With rVV10, we obtain for H2Cd2O3 [P-3m1] a computed direct gap E_g,dir of 0.546 eV.
With DFT (r2SCAN), we obtain for a neutral In self-interstitial (In_i) in LaAu3In4 [P4/mmm] (simulation box of 32 atoms) a maximum host-atom displacement of 2.684 angstrom.